DFT results

## aluminium nitride (No. 186), ordered substitutional alloy with Bi occupying 1/8 of the N sites, B4 parent lattice, cell formula Al8N7Bi, cell symmetry P3m1, total charge 0, tensile axis [0001], uniaxial stress conditions
r2SCAN meta-GGA results
strain perpendicular to both the pulling direction and [2-1-10] at 1% axial extension: -0.2 %
strain perpendicular to both the pulling direction and [2-1-10] at 2.5% axial extension: -0.5 %
strain perpendicular to both the pulling direction and [2-1-10] at 5% axial extension: -0.9 %
strain perpendicular to both the pulling direction and [2-1-10] at 7.5% axial extension: -1.2 %
strain perpendicular to both the pulling direction and [2-1-10] at 8.8% axial extension: -1.4 %
strain perpendicular to both the pulling direction and [2-1-10] at 9.4% axial extension: -1.5 %

## cubic zirconium mononitride (No. 225), [221] tensile deformation with full transverse and shear relaxation
r2SCAN meta-GGA results
strain perpendicular to both the pulling direction and [1-10] at 1% axial extension: -0.2 %
strain perpendicular to both the pulling direction and [1-10] at 2.5% axial extension: -0.5 %
strain perpendicular to both the pulling direction and [1-10] at 5% axial extension: -0.9 %
strain perpendicular to both the pulling direction and [1-10] at 7.5% axial extension: -1.4 %
strain perpendicular to both the pulling direction and [1-10] at 10% axial extension: -1.9 %
strain perpendicular to both the pulling direction and [1-10] at 12.5% axial extension: -2.4 %

## cubic platinum (No. 225), [100] tensile deformation with full transverse and shear relaxation
r2SCAN meta-GGA results
remark: a lower, probably false magnetic state was set aside; past the first instability in r2SCAN
ε_trans along [010] at ε_axial = +37.5%: -7.4 %
ε_trans along [010] at ε_axial = +40%: -7.5 %

## hexagonal indium(III) nitride (No. 186), hexagonal wurtzite, tensile loading parallel to [0001], cell otherwise free to deform
r2SCAN meta-GGA results
ε_trans along [2-1-10] at ε_axial = +15%: -2.4 %
ε_trans along [2-1-10] at ε_axial = +16.3%: -2.3 %
ε_trans along [2-1-10] at ε_axial = +16.9%: -2.3 %
ε_trans along [2-1-10] at ε_axial = +17.5%: -2.3 %
ε_trans along [2-1-10] at ε_axial = +18.1%: -2.2 %
ε_trans along [2-1-10] at ε_axial = +18.8%: -2.1 %